Simulation summary

Crystal; Case; Theory; Remark; Result
amorphous SiO2 with a surface OH density of 4.1 nm⁻²; band of the O-H stretch of OH bonded to Hf and Si (one mode per cell) at the reacting site before the step O-H* + O-Hf(OMe)3* → (O)2Hf(OMe)2* + MeOH (earlier: Hf(OMe)4 monomer binds at O-H and loses OMe as MeOH), cell area 1.5 nm²; rev-vdW-DF2; "such values missed their lab check in r2SCAN+rVV10; one small patch, and a learned potential made the glass"; harmonic wavenumber 3647 1/cm
H-terminated Si(100)-(2×1) (one H per dimer atom); "band of the bend of CH bonded to two C and Hf (mixed with the C-C stretch of CH bonded to two C and Hf; the 4th highest in wavenumber of 6 such; 2 modes per cell) at the reacting site after the step Si-H* + Hf(MeCp)2Me(OMe) → Si-Hf(MeCp)2(OMe)* + CH4, cell area 1.2 nm²"; r2SCAN+rVV10; the product may have lower forms; intensity-weighted mean harmonic frequency 952 1/cm
amorphous InGaZnO4 with 6.9 OH per nm²; "band of the rock of CH3 bonded to N (the 2nd highest in wavenumber of 4 such; one mode per cell) at the reacting site before the step O-H* + O-SiMe2(NMe2)* → (O)2SiMe2* + HNMe2 (earlier: SiMe2(NMe2)2 binds at O-H and loses NMe2 as HNMe2), 1.2 nm² cell"; rev-vdW-DF2; "such values missed their lab check in r2SCAN+rVV10; one small patch, and a learned potential made the glass"; harmonic wavenumber 1145 1/cm
bare molybdenum (110) substrate; "band of the bend of CH bonded to two C and two Mo (mixed with the skeletal bend at CH bonded to two C and two Mo; bend of CH bonded to two C and Mo; the 5th highest in wavenumber of 5 such; one mode per cell) at the reacting site after the step C5H5* → C5H4* + H* (earlier: Cp is adsorbed alone), cell area 1.1 nm²"; rev-vdW-DF2; "such values missed their lab check in r2SCAN+rVV10; the product may have lower forms"; harmonic wavenumber 803 1/cm